r²SCAN predicts that Th2PON [P3m1] has a formation energy per atom of -2.6 eV per atom.

r²SCAN gives HfNbMn [Imma] a formation energy per atom of 0.0 eV per atom.

r²SCAN gives Na6OBr4 [R-3c] a formation energy per atom of -1.7 eV per atom.

r²SCAN predicts that Ba2Sr6Au [Fm-3m] has a formation energy per atom of -0.2 eV per atom.

r²SCAN predicts that BaLaAu2 [P4/mmm] has a formation energy per atom of -0.8 eV per atom.

r²SCAN+rVV10 gives C24H18Cl4Mn2N12 [P-1] a formation energy per atom of -0.1 eV per atom.

r²SCAN+rVV10 gives Rb2Pb3Cl8 [C2/m] a formation energy per atom of -1.7 eV per atom.

r²SCAN+rVV10 predicts that TlBiCuCl6 [C2] has a formation energy per atom of -1.1 eV per atom.

r²SCAN predicts that TiRhAu2 [P4/nmm] has a formation energy per atom of -0.5 eV per atom.

r²SCAN gives Pd2Pt3Cu3 [C2/m] a formation energy per atom of -0.1 eV per atom.

r²SCAN gives Ca2Cu4GaGe3 [P-4m2] a formation energy per atom of -0.4 eV per atom.

r²SCAN+U+rVV10 predicts that CsMnICl2 [R-3m] has a formation energy per atom of -1.7 eV per atom.

r²SCAN+rVV10 gives C9H10N4O [P-1] a formation energy per atom of -0.1 eV per atom.

r²SCAN predicts that CsC2AsH6Se2 [C2/c] has a formation energy per atom of -0.3 eV per atom.

r²SCAN predicts that YAuO3 [Pbcm] has a formation energy per atom of -2.1 eV per atom.

r²SCAN gives CaNi2Si [Pmmn] a formation energy per atom of -0.5 eV per atom.

r²SCAN predicts that AuBiAs [P3m1] has a formation energy per atom of 0.1 eV per atom.

r²SCAN predicts that Zr3PtAu2Al3 [P-62m] has a formation energy per atom of -0.9 eV per atom.

r²SCAN+rVV10 gives RhIrTe4 [P2/m] a formation energy per atom of -0.4 eV per atom.

r²SCAN+rVV10 predicts that Cs2RuI2F4 [C2/m] has a formation energy per atom of -2.0 eV per atom.

r²SCAN+rVV10 gives C24H32N6NiO12 [P-1] a formation energy per atom of -0.4 eV per atom.

r²SCAN gives Ti2Pd2Pt5 [C2/m] a formation energy per atom of -0.7 eV per atom.

r²SCAN gives LiAc3B2O8 [P-3m1] a formation energy per atom of -3.2 eV per atom.

r²SCAN+rVV10 gives Ba4Se3Cl [I4/mmm] a formation energy per atom of -2.4 eV per atom.

r²SCAN+rVV10 predicts that Ba2MgPuS5 [Cmc2_1] has a formation energy per atom of -2.1 eV per atom.

r²SCAN+U gives RbK2MoO4 [Fmm2] a formation energy per atom of -2.0 eV per atom.

r²SCAN gives Ce2Ir7 [R-3m] a formation energy per atom of -0.6 eV per atom.

r²SCAN+rVV10 gives K2AuBr7 [I4/mmm] a formation energy per atom of -0.8 eV per atom.

r²SCAN gives Li2WO3(TeO3) [P2_1/c] a formation energy per atom of -2.0 eV per atom.

r²SCAN predicts that Y4InGaO [Cmcm] has a formation energy per atom of -1.3 eV per atom.

r²SCAN gives Sc7PS5 [Cmcm] a formation energy per atom of -1.9 eV per atom.

r²SCAN predicts that MgPt4P6 [C2/c] has a formation energy per atom of -0.8 eV per atom.